Relaxed structures from a DFT study of Co substituting for Cu at the coincidence interface of Al-terminated θ-CuAl2(001) with Ta-terminated WC-type TaN(0001)

They can include metastable forms and reference structures, such as a clean host or a free molecule. Learned potentials proposed many of the starting structures, and made any amorphous part.

A slab (Al62Cu31N45Ta60), relaxed in r2SCAN with the first 48 atoms held:
198
Lattice="6.0007 6.0007 0 -12.0015 6.0007 0 0 0 35.52" pbc="T T F"
N 1.68 2.054 13.746
N -9.531 5.256 13.701
N -1.928 5.659 13.749
N 5.671 6.046 13.747
N -4.745 6.469 13.737
N -7.523 7.259 13.728
N -5.535 9.249 13.729
N -1.137 2.862 13.8
N -3.934 3.651 13.75
N 3.668 4.057 13.757
N -6.737 4.447 13.77
N 0.883 4.844 13.791
N 2.879 6.842 13.792
N 0.071 7.654 13.776
N -2.721 8.462 13.771
Ta -2.366 4.076 15.233
Ta -5.137 4.861 15.187
Ta -7.973 5.676 15.172
Ta -0.339 6.023 15.22
Ta -10.721 6.429 15.155
Ta -3.154 6.846 15.186
Ta 1.687 8.048 15.224
Ta -8.712 8.436 15.191
Ta -3.969 9.682 15.174
Ta -6.727 10.421 15.196
Ta -1.525 1.22 15.271
Ta 0.488 3.234 15.269
Ta 2.478 5.23 15.32
Ta -5.948 7.657 15.251
Ta -1.124 8.832 15.311
Cu -6.841 4.748 17.242
Cu -3.059 8.53 17.239
Cu -9.945 7.494 17.337
Cu -5.804 11.642 17.342
Cu -2.603 2.602 17.419
Cu -0.912 4.29 17.423
Al -4.739 3.614 17.632
Al -9.335 5.018 17.601
Al -1.927 6.425 17.613
Al -4.758 6.456 17.589
Al 0.818 6.852 17.598
Al -8.035 9.699 17.561
Al -7.471 7.071 17.698
Al -5.394 9.16 17.7
Al -0.283 1.967 17.804
Al 1.44 4.119 17.8
Al 3.557 6.237 17.795
Al -1.16 8.836 18.72
Ta -1.534 1.257 6.514
Ta 0.467 3.257 6.514
Ta -2.331 4.054 6.514
Ta -5.13 4.853 6.507
Ta 2.467 5.257 6.514
Ta -7.932 5.655 6.5
Ta -0.331 6.055 6.515
Ta -10.735 6.458 6.503
Ta -3.13 6.854 6.507
Ta -5.932 7.655 6.5
Ta 1.67 8.055 6.515
Ta -8.734 8.458 6.504
Ta -1.129 8.854 6.508
Ta -3.931 9.655 6.5
Ta -6.734 10.458 6.504
N 1.665 2.059 7.98
N -1.133 2.856 7.99
N -3.932 3.654 7.987
N 3.666 4.059 7.981
N -6.732 4.454 7.979
N 0.868 4.857 7.99
N -9.534 5.257 7.973
N -1.931 5.655 7.987
N 5.665 6.059 7.98
N -4.732 6.455 7.978
N 2.868 6.856 7.99
N -7.534 7.257 7.973
N 0.069 7.655 7.988
N -2.731 8.455 7.979
N -5.534 9.258 7.974
Ta -1.528 1.251 9.416
Ta 0.472 3.252 9.416
Ta -2.326 4.05 9.415
Ta -5.126 4.849 9.405
Ta 2.473 5.251 9.417
Ta -7.927 5.65 9.396
Ta -0.326 6.05 9.416
Ta -10.729 6.452 9.399
Ta -3.125 6.85 9.405
Ta -5.927 7.651 9.397
Ta 1.674 8.05 9.416
Ta -8.729 8.452 9.401
Ta -1.125 8.849 9.409
Ta -3.926 9.65 9.396
Ta -6.729 10.452 9.401
N -9.531 5.253 10.846
N 1.668 2.058 10.859
N -1.13 2.853 10.879
N -3.93 3.651 10.87
N 3.667 4.057 10.863
N -6.73 4.449 10.861
N 0.871 4.853 10.88
N -1.928 5.653 10.87
N 5.666 6.056 10.86
N -4.731 6.454 10.858
N 2.871 6.853 10.88
N -7.53 7.255 10.851
N 0.071 7.653 10.875
N -2.726 8.454 10.862
N -5.531 9.254 10.851
Ta -1.529 1.252 12.337
Ta 0.471 3.251 12.337
Ta -2.327 4.05 12.325
Ta -5.129 4.849 12.311
Ta 2.473 5.251 12.34
Ta -7.926 5.649 12.295
Ta -0.324 6.051 12.329
Ta -10.73 6.453 12.293
Ta -3.126 6.852 12.311
Ta -5.928 7.652 12.303
Ta 1.673 8.048 12.33
Ta -8.728 8.453 12.305
Ta -1.126 8.85 12.333
Ta -3.925 9.65 12.295
Ta -6.73 10.452 12.306
Cu -9.157 8.412 19.321
Cu -6.721 10.834 19.32
Cu -3.774 1.953 19.353
Cu -6.292 5.284 19.429
Cu -0.315 5.456 19.366
Cu -3.55 8.016 19.467
Al -2.267 3.924 19.805
Al -10.629 6.307 19.889
Al -1.499 1.143 20.392
Al 0.53 3.177 20.402
Al -8.673 4.343 20.603
Al -7.387 7.23 20.647
Al -5.52 3.145 20.711
Al 3.402 4.291 20.718
Al -4.225 5.961 20.681
Al -5.458 9.159 20.677
Al 1.533 6.118 20.767
Al -1.46 7.212 20.768
Cu -3.46 2.208 21.721
Cu -0.567 5.117 21.738
Cu -9.521 8.099 21.65
Cu -6.427 11.231 21.67
Cu -6.493 5.205 21.785
Cu -3.492 8.179 21.874
Al 0.457 1.234 22.835
Al -4.418 4.244 22.862
Al 1.516 4.191 22.893
Al -8.586 6.107 22.923
Al 3.466 6.159 22.907
Al -7.443 9.159 22.895
Al -1.474 9.17 22.92
Al -1.455 3.125 22.958
Al -2.554 6.119 23.011
Al 0.4 7.215 23.031
Al -5.522 7.255 23.046
Al -4.497 10.193 23.09
Cu -3.533 2.249 24.108
Cu -9.512 8.167 24.073
Cu -6.518 11.265 24.113
Cu -6.397 5.136 24.166
Cu -0.519 5.165 24.213
Cu -3.487 8.172 24.337
Cu -5.903 9.054 25.018
Al 0.522 3.142 25.177
Al -8.587 4.466 25.201
Al -7.536 7.149 25.24
Al -1.548 1.177 25.269
Al 3.533 4.191 25.294
Al 1.513 6.07 25.336
Al -10.566 6.262 25.406
Al -0.295 8.66 25.407
Al -4.263 4.527 25.545
Cu -1.922 3.606 25.642
Al -2.153 6.331 25.668
Al -4.832 7.174 26.266
Cu -3.866 2.186 26.451
Cu -6.513 5.123 26.55
Cu -9.491 8.228 26.6
Cu -2.611 8.504 26.619
Cu -6.5 11.201 26.637
Al -4.391 10.203 27.344
Al -0.651 4.85 27.384
Al -6.956 8.789 27.42
Al 0.1 1.836 27.497
Al 1.939 4.304 27.551
Al -8.533 6.347 27.69
Al 3.715 6.353 27.794
Al -5.228 3.574 28.134
Al 1.134 6.763 28.115
Al -2.383 2.997 28.244
Al -3.32 5.556 28.204
Al -1.352 7.367 28.425
Al -7.867 4.018 28.584
Al -5.976 6.359 28.685
Al -3.899 8.105 28.932
